DFT results

Crystal  Case  Method  Remark  Log10 of the rate of crossing the barrier in s⁻¹ (from the gas at 1 Torr, per free site, 25 °C)  Log10 of the rate of crossing the barrier in s⁻¹ (from the gas at 1 Torr, per free site, 250 °C)  Log10 of the rate of crossing the barrier in s⁻¹ (from the gas at 1 Torr, per free site, 600 °C)  Log10 of the rate constant of crossing the barrier in s⁻¹ (from the adsorbed state, 25 °C)  Log10 of the rate constant of crossing the barrier in s⁻¹ (from the adsorbed state, 250 °C)
Ge(110), with one H on each top Ge atom  etch step (*Ge)(*GeH)2GeCl + H2O(g) → (*Ge)(*GeH)GeCl(OH) + *GeH2 (H2O breaking the Ge-Ge chain bond), 1.36 nm² cell  transition-state theory on HSE06-D3(BJ)//r²SCAN+rVV10  r2SCAN+rVV10 missed its lab check on barriers  -36.7  -19.9  -10.8  -31.2  -13.4